Relaxed structures from a DFT study of Zn on Ga's site at the Ga core of the 30° Shockley partial in GaP (F-43m)

They can include metastable forms and reference structures, such as a clean host or a free molecule. Learned potentials proposed many of the starting structures, and made any amorphous part.

The defect in the dipole's cell (Ga287P288Zn, charge -1), relaxed in r2SCAN:
576
Lattice="20.6184 -18.908 0.9328 19.5518 18.908 -0.8187 0 0 15.4207" pbc="T T T"
P 12.015 9.048 -0.343
Ga 27.622 9.83 -0.275
P 16.534 5.897 -0.174
Ga 25.45 6.663 -0.187
P 18.741 9.033 -0.155
P 25.413 9.025 -0.2
Ga 14.262 9.826 -0.223
P 14.287 12.19 -0.197
P 21.067 2.742 -0.067
Ga 16.598 3.54 -0.11
Ga 23.287 3.526 -0.088
P 23.225 5.886 -0.144
Ga 18.768 6.674 -0.142
Ga 20.971 9.813 -0.149
P 20.97 12.174 -0.116
Ga 16.529 12.972 -0.125
Ga 23.191 12.957 -0.144
P 23.212 15.318 -0.072
Ga 21.179 0.384 0.046
P 16.593 15.332 -0.042
Ga 18.833 16.134 -0.017
P 12.471 -0.441 0.141
Ga 14.626 0.397 0.053
Ga 25.828 -2.741 0.231
Ga 12.492 -2.809 0.278
P 28.168 -6.668 0.388
P 30.428 -3.446 0.389
Ga 10.315 -6.061 0.452
Ga 30.408 -5.828 0.481
P 10.345 -3.744 0.457
P 8.067 -6.735 0.569
Ga 5.863 -2.789 0.688
Ga 32.699 -2.695 0.826
P 5.908 -0.41 0.823
Ga 3.759 0.425 0.929
P 39.645 -0.406 1.06
Ga 37.438 0.396 1.119
P 32.867 -0.358 1.224
P 4.06 2.774 1.156
Ga 6.328 3.545 1.219
P 6.384 5.907 1.319
Ga 33.143 3.588 1.431
P 33.196 5.946 1.482
Ga 8.638 6.666 1.5
P 9.214 -0.601 1.616
P 10.985 2.699 1.625
P 30.952 2.9 1.616
Ga 28.775 6.724 1.634
P 28.74 9.077 1.627
Ga 10.894 9.865 1.559
Ga 13.213 3.532 1.733
P 13.162 5.894 1.659
P 26.568 5.892 1.726
Ga 15.402 6.679 1.739
P 15.387 9.04 1.718
Ga 24.306 9.806 1.738
P 17.723 2.747 1.841
P 24.403 2.747 1.838
Ga 26.629 3.521 1.807
P 19.886 5.888 1.793
Ga 22.114 6.666 1.786
P 22.082 9.027 1.774
Ga 17.624 9.821 1.77
P 17.638 12.182 1.804
P 24.296 12.167 1.766
Ga 19.869 12.969 1.822
P 28.888 -0.381 1.889
Ga 24.535 0.39 1.94
Ga 19.949 3.529 1.851
P 19.919 15.331 1.903
Ga 22.145 16.13 1.884
P 15.648 -0.399 2.033
P 22.32 -0.404 1.973
Ga 11.305 0.375 1.995
Ga 17.86 0.392 1.991
P 18.01 -16.143 2.122
Ga 20.23 -15.345 2.089
P 20.231 -3.544 2.107
Ga 15.776 -2.758 2.133
Ga 22.456 -2.76 2.11
P 20.294 -12.983 2.165
Ga 15.85 -12.188 2.222
Ga 22.524 -12.197 2.175
P 15.865 -9.828 2.246
P 22.548 -9.835 2.202
Ga 24.783 -9.05 2.245
Ga 18.083 -9.047 2.203
P 18.065 -6.687 2.187
P 24.777 -6.689 2.219
Ga 20.287 -5.903 2.172
P 13.571 -3.561 2.222
P 26.974 -3.533 2.198
Ga 29.206 -2.693 2.238
Ga 30.94 0.657 2.237
Ga 13.61 -5.923 2.264
Ga 27.014 -5.892 2.289
Ga 9.19 -2.89 2.309
P 29.279 -9.862 2.392
Ga 11.416 -9.08 2.375
P 11.403 -6.726 2.399
P 31.533 -6.665 2.443
Ga 6.958 -5.962 2.512
P 6.974 -3.608 2.562
Ga 7.215 0.392 2.631
Ga 33.786 -5.908 2.653
P 33.839 -3.55 2.736
Ga 36.102 -2.774 2.827
P 2.734 -0.408 2.862
Ga 0.535 0.404 2.918
P 36.336 -0.417 3.027
Ga 34.138 0.368 3.123
P 7.499 2.712 3.134
P 34.239 2.755 3.326
Ga 32.068 6.715 3.426
Ga 9.779 3.448 3.478
Zn 29.881 3.701 3.547
P 9.774 5.838 3.459
P 29.859 6.007 3.539
P 12.015 9.045 3.513
Ga 12.013 6.667 3.561
Ga 14.259 9.83 3.634
Ga 27.638 9.829 3.577
P 14.349 2.743 3.703
P 27.738 2.754 3.707
Ga 16.588 3.53 3.749
P 16.529 5.89 3.682
P 23.234 5.888 3.71
Ga 18.764 6.671 3.714
Ga 25.459 6.671 3.657
P 18.743 9.032 3.699
P 25.42 9.035 3.654
Ga 20.974 9.815 3.705
P 14.279 12.196 3.661
P 20.981 12.179 3.737
Ga 16.521 12.973 3.734
Ga 23.207 12.967 3.71
Ga 27.786 0.401 3.824
P 21.074 2.744 3.787
Ga 23.294 3.526 3.763
P 16.576 15.333 3.823
P 23.258 15.334 3.78
Ga 18.813 16.131 3.843
P 19.002 -0.401 3.911
P 25.599 -0.414 3.904
Ga 14.474 0.392 3.932
Ga 21.21 0.387 3.891
P 21.334 -16.137 4.011
Ga 23.57 -15.339 4.023
Ga 19.114 -2.758 4.026
P 12.23 -0.417 4.039
Ga 16.89 -15.353 4.066
P 16.957 -12.986 4.133
P 23.64 -12.979 4.106
Ga 19.175 -12.198 4.1
P 19.196 -9.835 4.128
Ga 21.422 -9.051 4.126
P 21.407 -6.691 4.108
Ga 16.952 -5.905 4.117
Ga 23.639 -5.909 4.132
P 23.583 -3.553 4.06
P 16.9 -3.547 4.057
Ga 12.439 -2.772 4.138
Ga 25.813 -2.756 4.091
Ga 25.882 -12.197 4.169
P 25.915 -9.831 4.187
Ga 14.755 -9.05 4.185
P 14.739 -6.694 4.175
P 28.172 -6.664 4.242
P 30.441 -3.441 4.237
P 12.55 -9.843 4.267
Ga 28.159 -9.041 4.292
Ga 10.26 -5.904 4.315
Ga 30.413 -5.825 4.332
P 10.221 -3.51 4.327
P 8.061 -6.72 4.426
Ga 5.936 -2.789 4.537
P 6.188 -0.421 4.633
Ga 32.732 -2.726 4.669
Ga 31.01 0.646 4.725
Ga 3.941 0.398 4.75
P 39.58 -0.407 4.932
Ga 37.377 0.399 5
P 4.091 2.761 5.001
P 33.059 -0.415 5.071
Ga 6.347 3.534 5.059
P 6.394 5.901 5.162
Ga 33.156 3.594 5.284
P 33.202 5.95 5.328
Ga 8.643 6.666 5.348
P 30.979 2.872 5.421
Ga 10.894 9.867 5.413
P 10.943 2.674 5.505
P 13.15 5.877 5.519
Ga 28.771 6.732 5.465
P 28.738 9.083 5.5
Ga 13.193 3.509 5.598
Ga 26.611 3.526 5.593
P 19.888 5.888 5.647
P 26.565 5.897 5.578
Ga 15.394 6.669 5.594
Ga 22.115 6.665 5.636
P 15.384 9.033 5.571
P 22.081 9.025 5.628
Ga 17.623 9.816 5.624
Ga 24.305 9.802 5.591
P 24.29 12.161 5.626
P 29.06 -0.338 5.72
P 17.728 2.747 5.693
P 24.393 2.747 5.702
Ga 19.953 3.529 5.704
P 17.64 12.178 5.655
Ga 19.872 12.968 5.672
P 19.926 15.33 5.747
Ga 22.152 16.135 5.724
P 15.67 -0.404 5.83
P 22.298 -0.407 5.845
Ga 17.875 0.392 5.812
Ga 24.503 0.388 5.815
Ga 20.22 -15.343 5.947
P 17.997 -16.141 5.978
P 20.29 -12.981 6.02
Ga 22.519 -12.19 6.032
P 18.063 -6.686 6.048
Ga 20.286 -5.905 6.031
P 13.574 -3.566 6.044
P 20.228 -3.546 5.969
P 26.994 -3.518 6.049
Ga 15.778 -2.763 5.972
Ga 22.451 -2.762 5.968
Ga 11.174 0.365 6.045
Ga 15.855 -12.186 6.075
P 15.867 -9.826 6.104
P 22.548 -9.828 6.058
Ga 18.083 -9.046 6.061
Ga 24.785 -9.044 6.103
P 24.784 -6.681 6.075
Ga 13.614 -5.927 6.103
Ga 27.023 -5.881 6.142
Ga 29.232 -2.665 6.082
P 29.281 -9.862 6.244
Ga 11.416 -9.083 6.191
P 11.406 -6.731 6.191
P 31.531 -6.662 6.299
Ga 6.952 -5.973 6.378
Ga 9.158 -2.888 6.377
Ga 33.782 -5.905 6.518
P 6.95 -3.624 6.456
P 33.827 -3.544 6.614
Ga 36.087 -2.763 6.694
P 2.767 -0.4 6.65
Ga 0.561 0.404 6.723
Ga 7.083 0.411 6.685
P 36.271 -0.401 6.925
Ga 34.056 0.424 7.041
P 7.462 2.74 7.011
P 9.156 -0.595 7.063
P 34.244 2.786 7.192
Ga 9.756 3.468 7.347
P 9.766 5.85 7.317
Ga 32.083 6.716 7.271
Ga 29.914 3.571 7.366
P 29.87 5.941 7.378
Ga 12.01 6.671 7.417
P 12.016 9.048 7.367
Ga 27.622 9.83 7.434
P 27.713 2.775 7.538
P 16.534 5.897 7.537
Ga 25.45 6.664 7.506
P 25.413 9.026 7.51
Ga 14.262 9.826 7.488
P 14.287 12.19 7.513
Ga 27.882 0.425 7.612
P 14.372 2.743 7.556
P 21.066 2.742 7.647
Ga 16.598 3.54 7.601
Ga 23.285 3.526 7.62
P 23.226 5.886 7.567
Ga 18.768 6.674 7.568
P 18.741 9.033 7.555
Ga 20.971 9.813 7.56
P 20.97 12.174 7.594
Ga 16.53 12.972 7.585
Ga 23.192 12.957 7.566
P 23.213 15.318 7.638
P 25.665 -0.391 7.73
P 16.594 15.332 7.668
Ga 18.834 16.133 7.693
P 18.962 -0.4 7.774
Ga 14.626 0.397 7.763
Ga 21.179 0.384 7.756
P 21.342 -16.138 7.856
Ga 16.903 -15.347 7.929
Ga 23.579 -15.342 7.865
P 16.882 -3.544 7.914
P 23.596 -3.542 7.912
Ga 19.099 -2.758 7.882
Ga 25.828 -2.742 7.938
P 12.471 -0.441 7.851
P 16.96 -12.982 7.989
P 23.644 -12.981 7.952
Ga 19.179 -12.195 7.957
Ga 25.887 -12.206 8.017
P 19.2 -9.833 7.984
P 25.916 -9.837 8.04
Ga 14.742 -9.054 8.039
Ga 21.426 -9.047 7.983
P 14.721 -6.692 8.033
P 21.415 -6.686 7.963
Ga 16.939 -5.905 7.973
Ga 23.646 -5.901 7.986
Ga 12.492 -2.809 7.989
P 12.523 -9.829 8.121
Ga 28.159 -9.045 8.146
P 28.168 -6.668 8.098
P 30.425 -3.445 8.096
Ga 10.315 -6.061 8.161
Ga 30.408 -5.829 8.19
P 10.345 -3.744 8.168
P 8.067 -6.734 8.284
Ga 5.863 -2.789 8.399
Ga 32.694 -2.697 8.535
P 5.908 -0.41 8.534
Ga 3.76 0.425 8.639
P 39.647 -0.407 8.77
Ga 37.442 0.396 8.827
P 32.87 -0.353 8.936
P 4.061 2.774 8.865
Ga 6.329 3.545 8.929
P 6.385 5.908 9.029
Ga 33.164 3.597 9.147
P 33.197 5.95 9.185
Ga 8.639 6.666 9.21
P 9.214 -0.601 9.327
P 10.985 2.699 9.336
P 30.951 2.888 9.324
Ga 28.765 6.722 9.311
P 28.742 9.073 9.341
Ga 10.895 9.865 9.269
Ga 13.213 3.532 9.443
P 13.162 5.894 9.369
P 26.561 5.899 9.432
Ga 15.402 6.679 9.45
P 15.387 9.04 9.428
Ga 24.304 9.807 9.446
Ga 26.623 3.534 9.481
P 19.886 5.888 9.504
Ga 22.113 6.668 9.494
P 22.081 9.028 9.484
Ga 17.624 9.821 9.48
P 17.638 12.182 9.514
P 24.295 12.167 9.476
Ga 19.869 12.968 9.532
P 28.886 -0.388 9.591
Ga 24.537 0.389 9.646
P 17.721 2.747 9.552
P 24.407 2.747 9.551
Ga 19.947 3.529 9.562
P 19.92 15.33 9.613
Ga 22.146 16.13 9.594
P 15.648 -0.4 9.744
P 22.322 -0.403 9.684
Ga 11.305 0.375 9.705
Ga 17.86 0.392 9.702
P 18.017 -16.143 9.831
Ga 20.236 -15.344 9.8
P 20.232 -3.544 9.818
Ga 15.776 -2.759 9.844
Ga 22.457 -2.759 9.819
P 20.296 -12.983 9.874
Ga 15.858 -12.187 9.93
Ga 22.525 -12.196 9.885
P 22.549 -9.834 9.913
Ga 18.084 -9.046 9.913
P 18.065 -6.687 9.898
P 24.778 -6.688 9.93
Ga 20.288 -5.903 9.882
P 13.571 -3.562 9.933
P 26.974 -3.533 9.908
Ga 29.207 -2.702 9.948
P 15.865 -9.828 9.955
Ga 24.784 -9.05 9.956
Ga 13.61 -5.924 9.973
Ga 27.014 -5.892 9.999
Ga 9.19 -2.89 10.019
Ga 30.941 0.63 9.951
P 29.28 -9.862 10.102
Ga 11.417 -9.081 10.08
P 11.403 -6.727 10.11
P 31.534 -6.664 10.153
Ga 6.957 -5.96 10.223
P 6.973 -3.606 10.274
Ga 7.215 0.393 10.341
Ga 33.787 -5.908 10.362
P 33.84 -3.547 10.445
Ga 36.105 -2.775 10.536
P 2.736 -0.408 10.572
Ga 0.537 0.404 10.628
P 36.341 -0.417 10.737
Ga 34.145 0.364 10.833
P 7.5 2.713 10.845
P 34.252 2.754 11.034
Ga 32.096 6.714 11.135
Ga 9.779 3.448 11.188
P 9.774 5.838 11.17
P 29.855 6.02 11.249
P 12.016 9.045 11.223
Ga 29.891 3.696 11.258
Ga 12.013 6.667 11.272
Ga 14.259 9.83 11.344
Ga 27.635 9.829 11.287
P 14.348 2.743 11.413
P 27.728 2.759 11.41
P 16.528 5.889 11.393
P 23.232 5.889 11.42
Ga 18.764 6.671 11.424
Ga 25.454 6.676 11.367
P 18.742 9.032 11.41
P 25.418 9.036 11.364
Ga 20.972 9.816 11.416
P 14.279 12.196 11.37
P 20.981 12.18 11.448
Ga 16.522 12.972 11.444
Ga 23.206 12.967 11.421
Ga 27.807 0.377 11.538
P 21.075 2.744 11.497
Ga 16.587 3.529 11.46
Ga 23.294 3.529 11.473
P 16.577 15.332 11.533
P 23.258 15.334 11.491
P 19.002 -0.402 11.621
P 25.607 -0.402 11.615
Ga 14.473 0.392 11.642
Ga 21.21 0.387 11.602
Ga 18.815 16.131 11.553
P 21.338 -16.137 11.721
Ga 23.573 -15.339 11.733
Ga 19.113 -2.759 11.736
P 12.229 -0.417 11.75
Ga 16.904 -15.35 11.774
P 16.961 -12.984 11.843
P 23.641 -12.978 11.816
Ga 19.18 -12.196 11.81
P 19.197 -9.833 11.838
Ga 21.424 -9.048 11.837
P 21.41 -6.688 11.819
Ga 16.95 -5.908 11.827
Ga 23.642 -5.905 11.843
P 16.899 -3.549 11.767
P 23.588 -3.547 11.77
Ga 12.438 -2.773 11.848
Ga 25.819 -2.751 11.803
Ga 25.883 -12.196 11.88
P 25.916 -9.83 11.897
Ga 14.755 -9.055 11.895
P 14.736 -6.698 11.886
P 30.442 -3.441 11.949
P 12.544 -9.847 11.978
Ga 28.16 -9.04 12.003
P 28.172 -6.664 11.953
Ga 10.26 -5.905 12.026
Ga 30.414 -5.827 12.043
P 10.22 -3.511 12.037
P 8.06 -6.721 12.136
Ga 5.935 -2.787 12.248
P 6.188 -0.42 12.343
Ga 32.733 -2.729 12.379
Ga 31.012 0.626 12.432
Ga 3.941 0.398 12.461
P 39.583 -0.408 12.641
Ga 37.381 0.399 12.711
P 4.091 2.761 12.712
P 33.065 -0.411 12.783
Ga 6.347 3.534 12.77
P 6.395 5.901 12.873
Ga 33.187 3.603 12.987
P 33.206 5.953 13.045
P 30.989 2.871 13.13
Ga 8.643 6.666 13.058
Ga 10.895 9.867 13.124
P 10.942 2.674 13.216
P 13.15 5.877 13.229
Ga 28.76 6.73 13.208
P 28.74 9.079 13.206
Ga 13.192 3.509 13.309
Ga 26.615 3.539 13.333
P 26.557 5.903 13.291
Ga 15.394 6.669 13.305
Ga 22.115 6.666 13.348
P 15.384 9.033 13.281
P 22.08 9.026 13.339
Ga 17.623 9.816 13.334
Ga 24.303 9.802 13.304
P 24.29 12.161 13.337
P 29.067 -0.337 13.441
P 17.727 2.747 13.402
P 24.4 2.747 13.408
Ga 19.952 3.529 13.413
P 19.887 5.888 13.357
P 17.64 12.178 13.366
Ga 19.871 12.968 13.383
Ga 22.151 16.135 13.435
P 15.669 -0.405 13.54
Ga 17.875 0.391 13.522
Ga 24.506 0.389 13.53
P 19.925 15.33 13.458
P 22.3 -0.405 13.555
P 18.003 -16.141 13.688
Ga 20.225 -15.342 13.656
P 20.292 -12.98 13.731
Ga 22.521 -12.189 13.742
Ga 20.286 -5.904 13.741
P 20.229 -3.545 13.679
Ga 15.778 -2.764 13.683
Ga 22.453 -2.76 13.679
Ga 15.864 -12.184 13.787
P 15.866 -9.826 13.816
P 22.55 -9.827 13.768
Ga 18.085 -9.045 13.772
Ga 24.786 -9.043 13.813
P 18.063 -6.686 13.758
P 24.785 -6.679 13.785
Ga 13.614 -5.928 13.814
P 13.574 -3.567 13.754
P 26.996 -3.515 13.761
Ga 29.237 -2.671 13.799
Ga 11.174 0.365 13.755
Ga 11.417 -9.084 13.907
P 11.405 -6.732 13.901
Ga 27.025 -5.879 13.853
P 29.281 -9.862 13.955
P 31.531 -6.663 14.01
Ga 6.951 -5.971 14.088
Ga 9.157 -2.887 14.087
Ga 33.783 -5.906 14.227
P 6.949 -3.623 14.166
P 33.828 -3.545 14.323
Ga 36.089 -2.764 14.404
P 2.766 -0.4 14.361
Ga 0.561 0.404 14.435
Ga 7.083 0.411 14.396
P 36.273 -0.402 14.633
P 7.462 2.74 14.723
P 9.156 -0.594 14.773
Ga 34.059 0.421 14.762
P 34.245 2.784 14.899
P 9.766 5.85 15.028
Ga 32.083 6.716 14.996
Ga 9.756 3.468 15.058
Ga 29.915 3.572 15.108
P 29.87 5.942 15.101
Ga 12.01 6.67 15.128
Ga 27.884 0.427 15.337
P 14.372 2.743 15.266
P 27.714 2.776 15.262
P 25.666 -0.39 15.442
P 18.963 -0.4 15.484
P 21.342 -16.138 15.567
Ga 16.904 -15.347 15.635
Ga 23.579 -15.342 15.576
P 16.882 -3.544 15.625
P 23.596 -3.541 15.623
Ga 19.099 -2.757 15.593
P 16.96 -12.982 15.703
P 23.644 -12.981 15.663
Ga 19.179 -12.196 15.668
Ga 25.887 -12.206 15.728
P 19.201 -9.833 15.694
Ga 21.426 -9.047 15.693
P 14.721 -6.692 15.744
P 21.415 -6.686 15.674
Ga 16.939 -5.905 15.684
Ga 23.646 -5.9 15.697
P 12.524 -9.829 15.835
P 25.916 -9.837 15.75
Ga 14.743 -9.053 15.753
Ga 28.159 -9.045 15.857
